| crystal | space group | case | functional | remark | result |
|---|---|---|---|---|---|
| HfZrO4 | Cmmm | Cr on Zr's site | DD-RSH-CAM | this method missed its lab check | upper limit of the stable charge-state range 2 e; lowest stable charge state -2 e |
| reaction Ir(EtCp)(chd)* → Ir(cyclo[CH2CHCHCHCHCH])(EtCp)* + H* on Ir(111) precovered with 5.6 CO per nm² | - | 1.61 nm² cell, chd: 1,3-cyclohexadiene | r2SCAN+rVV10//rev-vdW-DF2 | the same calculation in rev-vdW-DF2 missed its lab check on clean surfaces' barriers; any barrier to entering the layer is left out | E$_{TS}$ relative to the gas-phase reactant -0.90 eV |
| H* on Mo(321) with 7.2 pre-adsorbed Br* per nm² | - | supercell area of 1.11 nm² | r2SCAN+rVV10//rev-vdW-DF2 | the same calculation in rev-vdW-DF2 missed its lab check on clean surfaces | E$_{form}$ (ref. H$_{2}$(g)) -0.86 eV; ΔE$_{ads}$ relative to the clean surface (positive = weaker adsorption) 0.04 eV |
| Pca2_1 ZrO$_{2}$(001) ferroelectric capacitor with IrAl(110) top and bottom electrodes in short circuit | - | 8 cation planes thick, CsCl-type IrAl strained to fit the film, abrupt single-domain model, polarization counted from cubic fluorite, polarized from bottom to top, with one O moved from the film's outermost layer into the electrode at the bottom interface, one per 80 Å², neutral cell | RPBE on r2SCAN+rVV10 geometries | the same calculation in r2SCAN+rVV10 missed its lab check; an electrode reconstructed | energy to transfer that O atom into the electrode 2.60 eV |
| alpha-Al2O3 | R-3c | C on O's site next to Zr on Al's site, charge -1, atom: Al with 1 C at 1.86 Å and 5 O at 1.88 to 2.06 Å, 1.9 Å from the defect | HSE06 ΔSCF on r2SCAN geometries | such values missed their lab check, which had only other elements | Al 2p core-level shift relative to the perfect crystal -1.61 eV |
| amorphous In-Ga-Zn oxide (In:Ga:Zn = 2:1:1) | - | O atom (of a hydroxyl; neighbours In at 2.08 Å (which has 6 O), In at 2.29 Å (6 O), In at 2.51 Å (7 O); H at 0.982 Å; 0.98 Å from the defect) at interstitial H (charge +1; as a hydroxyl; nearest metals Zn at 2.5 Å, In at 2.5 Å, Ga at 2.7 Å, In at 2.7 Å and In at 2.9 Å), 1 eV broadening, energy scale calibrated to ZnO's measured peak | LAK with a full core hole on r2SCAN geometries | not checked against measurements; a learned potential made the glass; includes a lasting rearrangement of the glass | O K-edge σ$_{abs}$ at peak 1 of 2 0.79 Mb; σ$_{abs}$ at O K-edge peak 2 of 2 1.17 Mb |
| rutile tin(IV) oxide | - | $\mathrm{In_{Sn}}$ center, charge 0, spin 1/2, about Cs symmetry, nucleus: Sn with 6 O at 2.01 to 2.17 Å, 2.17 Å from the atom with the most spin | r2SCAN on HSE06 geometries | - | net spin within the atom's Voronoi cell -0.007 electrons |
| OH-terminated α-cristobalite SiO$_{2}$(101), 4.9 single SiOH/nm² | - | reaction O-Ni(C5H5)* + N2H4 → O-Ni(NHNH2)* + CpH (co-reactant's ligand exchange; following O-H* + NiCp2 → O-Ni(C5H5)* + CpH; the grafted Ni is bonded to one O of the surface), 1.63 nm² supercell | transition-state theory on rev-vdW-DF2//r2SCAN+rVV10 | r2SCAN+rVV10 missed its lab check on barriers | log₁₀ of the first-order rate constant for reaction from the adsorbed state, in s⁻¹, at 400 °C 0.5 |
| a-In$_{2}$O$_{3}$ | - | O atom (bonded to 4 In; 3.52 Å from the defect) at an O vacancy (charge 0; the missing O was bonded to 4 In; nearest metals In at 1.8 Å, In at 1.9 Å, In at 2.2 Å, In at 2.9 Å and In at 3.5 Å) | LAK on r2SCAN geometries | such values missed their lab check; a learned potential made the glass; it may ionize in a larger cell | C_Q(¹⁷O) 2.48 MHz |
| non-crystalline Ga-Zn oxide of metal composition Ga:Zn = 5:1 | - | Ga atom (with a share of the trapped electrons; neighbours O at 1.84, 1.87 and 1.98 Å; nearest metal Ga at 2.43 Å; 1.54 Å from the defect) at an O vacancy holding one H (charge -1; as H on metal; the missing O was bonded to 3 Ga; nearest metals Ga at 1.5 Å, Ga at 1.5 Å, Ga at 1.8 Å, Ga at 3.3 Å and Ga at 3.5 Å) | HSE06 ΔSCF on r2SCAN geometries | not checked against measurements; a learned potential made the glass; metals trap two of the electrons; without the cell's charged background, about 0.2 eV higher per unit of positive charge | core-electron binding energy shift ΔCEBE of Ga 2p from the Ga mean in the defect-free film -0.43 eV |
| alpha-quartz GeO2 | P3121 | vacancy of Ge next to interstitial H, charge -1, C1 symmetry | DFT-r2SCAN | - | defect bond length d_H-O from a single-k-point calculation in the 72-site supercell 1.020 Å; d(H···O) to the closest acceptor faced by the defect H (72-site supercell, 1 k-point) 1.587 Å; O–O bond length at the defect (72-site supercell, single k-point) 1.470 Å; total spin magnetic moment 0 μ_B |
| bond scission in adsorbed SiClF$_{3}$ yielding SiF$_{3}$* + Cl* on the Ni/Si termination of NiSi(010) (Miller indices for b < a < c) | - | - | harmonic transition-state theory on RPBE//rev-vdW-DF2 | - | log10 k$_{b}$ (s⁻¹ per site, unit coverages) at 300 °C 0.0; log10 of the reactive sticking coefficient at 300 °C -11.6 |
| cobalt monoaluminide (CoAl) | No. 221 | V_Co–He complex, He coordination: 8 Al + 6 Co | DFT-r2SCAN | run without spin, though r2SCAN would give the crystal moments; rough, from a coarse k-mesh | V$_{rel}$ 1.8 Å^3 |
| interstitial F atom diffusing along the (011) twin boundary of C54-structure TiSi$_{2}$ | - | taking a as the shortest and c as the longest cell axis | DFT-r2SCAN | not checked against measurements; some host atoms leave their sites in the lowest form | energy change on moving the defect from bulk TiSi$_{2}$ to the boundary (negative if energetically favourable) -1.11 eV |
| amorphous InGaZnO_x (In/Ga/Zn molar ratio 1/1/4) | - | In atom (bonded to 5 O at 2.07 to 2.19 Å), quenched structure 5, no defects | DFT-r2SCAN | such values missed their lab check, which had only other elements; a learned potential made the glass | quadrupole coupling constant C_Q of ¹¹⁵In 94 MHz; quadrupole asymmetry parameter η 0.76 |
| gallium monophosphide (GaP) | - | $\mathrm{V_{Ga}}$-$\mathrm{Te_{P}}$ associate, charge -1, spin 1/2, about Cs symmetry, nucleus: Ga with 4 P at 2.33 to 2.39 Å, 5.88 Å from the atom with the most spin, mean of 2 alike | DFT-HSE06 | the isotropic part lacks core polarization | ⁶⁹Ga principal hyperfine coupling constant (smallest in magnitude) 16.1 MHz; middle principal value of A(⁶⁹Ga) by magnitude 16.4 MHz; ⁶⁹Ga A-tensor eigenvalue of largest magnitude 26.3 MHz |
| RuH(PF$_{3}$)$_{2}$(ads) → Ru(PF$_{3}$)$_{2}$(ads) + H(ads) on RuAl(110) with mixed Al/Ru termination | - | - | optB88-vdW//rev-vdW-DF2 | the same calculation in rev-vdW-DF2 missed its lab check; the saddle has no imaginary mode on a rigid slab | intrinsic activation energy of the surface step, from the adsorbed reactant 0.05 eV |
| SiO$_{2}$/Si$_{3}$N$_{4}$ stack | - | Si atom (bonded to 3 O at 1.63 to 1.67 Å and 1 Si at 2.48 Å; 1.3 Å from the defect's centre; 5.3 Å into the amorphous SiO2 from the other interface) at an O vacancy (charge 0; 5.1 Å into the amorphous SiO2 from the interface) in a stack | HSE06 ΔSCF | atoms' shifts narrowly missed their lab check; one small model of the interface; the frozen core made Si's shifts 12% too large in test molecules; includes this model's interface dipole | Si 2p CLS vs. mean BE inside defect-free a-Si$_{3}$N$_{4}$ 1.11 eV |
| the aqueous equilibrium [Au(C3H4N2)(OH)] + C3H3N2⁻ ⇌ [Au(C3H3N2)2]⁻ + H2O | - | ligand, in any protonation state: imidazole | r2SCAN-D4/SMD//B3LYP-D4 with 12 explicit outer waters | the same calculation in ωB97M-V/SMD missed its lab check; the method's mean absolute error on like measurements is 2.9 log units | common logarithm of the equilibrium binding constant at 25 °C 9.7 |
| baddeleyite (zirconium oxide) | - | $\mathrm{H_{i}}$-$\mathrm{La_{Zr}}$ associate, charge +1, spin 1/2, about C1 symmetry, nucleus: Zr with 7 O at 2.03 to 2.45 Å, 2.06 Å from the atom with the most spin | PBEsol on HSE06 geometries | a lower, rearranged state exists; the isotropic part lacks core polarization | ⁹¹Zr anisotropic hyperfine coupling constant b (A∥ = a + 2b) 0.62 MHz |
| (0001) face of 4H-SiC fully covered with OH, one on each surface Si atom | - | ordered monolayer of the aminosilane C15H33NSi (O-H* + R-SiMe2(NMe2) → O-SiMe2R* + HNMe2, R = undec-10-enyl), 2.04 × 10¹⁴ molecules/cm², 1 per cell | rev-vdW-DF2 | not checked against measurements; on the hexagonally stacked one of this polytype's two terraces; the reference surface relaxed to a lower form | per-molecule reaction energy ΔE$_{r}$ (from the uncoated surface and gaseous reactant, ΔE$_{r}$ < 0 favorable) -0.88 eV; energy change per unit area on reaction of the gas with the uncoated surface (negative if energy is released) -1.8 eV/nm² |
| W(110) slab, initially bare, with S surface coverage of 1.2 atoms per square nanometre | - | 0.85 nm² supercell | r2SCAN+rVV10 | this method missed its lab check on level shifts | φ 4.92 eV; work function change upon surface modification -0.01 eV |
| gas-phase protolysis Cu(P(CH3)3)Cp + HI → Cu(P(CH3)3)I + CpH | - | - | PW6B95-D3(BJ)//ωB97X-D3(BJ) | the same calculation in ωB97M-V missed its lab check on activation energies | ΔH‡(298 K) relative to separated reactants on the singlet surface 0.8 kJ mol⁻¹ |
| NH/TiN(111) (1 ML, bulk-continuation N sites) | - | B atom (in BCl2; bonded to 2 Cl, and to N of the surface) of the adsorbed product of the step N-H* + BCl3 → N-BCl2* + HCl, at a coverage of 1.08/nm² | PBEsol ΔSCF on r2SCAN+rVV10 geometries | its lab check passed, but had no case like this; an idealized termination; the product may have lower forms | B 1s BE (vs. E$_{F}$, one-point calibration to experiment) 191.50 eV |
| bare Pt(111) surface | - | C atom (in C2H4; bonded to 2 H and C, and to Pt of the surface; one of 2 alike) of the adsorbed product of the step Et* → CH2=CH2* + H* (earlier: Et is adsorbed alone), at a coverage of 0.94/nm² | r2SCAN ΔSCF on r2SCAN+rVV10 geometries | the program warned about the relaxation's electronic state; the product may have lower forms | C 1s BE (vs. E$_{F}$, one-point calibration to experiment) 283.30 eV |
| rock-salt phase of GaN containing 18.8 at.% Mg (cation basis) with a compensating N-site vacancy fraction of 6.25% | - | 0 GPa, Ga$_{39}$Mg$_{9}$N$_{45}$ quasirandom supercell, single configuration | r2SCAN+rVV10 | - | average volume per cation 19.27 Å^3 |
| a shorted capacitor of polar (Pca21) Hf0.5Zr0.5O2 (001) on Ti-ended TiN(111) and under Ta-ended TaN(111) | - | 8 cation planes thick, ordered alloy, rock-salt TiN and rock-salt TaN strained to fit the film, abrupt single-domain model, polarization counted from cubic fluorite, polarized toward the top interface | r2SCAN+rVV10 | not checked against measurements | out-of-plane polarization ratio P$_{mid}$-film/P$_{bulk}$ 113 % |
| aluminium nitride (AlN) | - | $\mathrm{V_{Al}}$-$\mathrm{Mg_{Al}}$ associate, charge -1, spin 3/2, about Cs symmetry, nucleus: N with 2 Al at 1.83 Å and 1 Mg at 2.02 Å, with the most spin | PBEsol on HSE06 geometries | - | ¹⁴N Fermi contact hyperfine constant 7.90 MHz; ¹⁴N dipolar HFCC A$_{dip}$ (A∥ = A$_{iso}$ + 2A_dip) 10.1 MHz; ¹⁴N nuclear quadrupole coupling constant 4.81 MHz; net spin within the atom's Voronoi cell 0.730 electrons |
| Ni(111) with 1.2 Br per nm² on its terrace | - | etch step *NiBr + *Br → NiBr2(g) (the Ni is an adatom, and takes Br from the terrace), 0.83 nm² cell | rev-vdW-DF2//r2SCAN+rVV10 | not checked against measurements; a higher saddle may lie on the way | activation energy 0.07 eV; energy barrier of the back reaction from the adsorbed products 0.22 eV |
| hafnium(IV) silicate (HfSiO$_{4}$) | No. 141 | $\mathrm{Co_{Hf}}$ center, charge +1, spin 3, about C1 symmetry, nucleus: O with 1 Si at 1.63 Å, 1 Co at 1.97 Å and 1 Hf at 2.25 Å, 1.97 Å from the atom with the most spin | DD-PBE0 on HSE06 geometries | a lower, rearranged state exists; the ground state is unsure; the sign means little, as η is near 1 | oxygen-17 quadrupole coupling constant (QCC) -3.12 MHz |
| C | Fd-3m | Na on C's site, net spin 2 μB at charge +1 and 3 μB at charge 0, in a metastable form at charge +1 | DFT-HSE06 | may be a broken-symmetry spin state | generalised configuration coordinate offset ΔQ between the +1 and 0 charge states 0.26 amu^½ Å; ΔR$_{max}$ between charge states +1 and 0 0.03 Å |
| cobalt disilicide (CoSi$_{2}$) | No. 225 | Rh diffusing by the vacancy mechanism, initial configuration Rh on Si site plus V(Si), ground-state pair has Rh shifted to the Co site | PBEsol on r2SCAN geometries | not checked against measurements; the host rearranges differently round the pair and the lone vacancy | solute–vacancy binding energy (positive = attractive) 0.75 eV |